- Co₂Ag (space group I4/mmm): r²SCAN+SOC near-Fermi-level density of states (DOS, window half-width ≈ 0.2 eV) 0.669 states/eV per atom, max. atomic spin moment m_s 1.851 μ_B, largest orbital moment magnitude on any atom 0.082 μ_B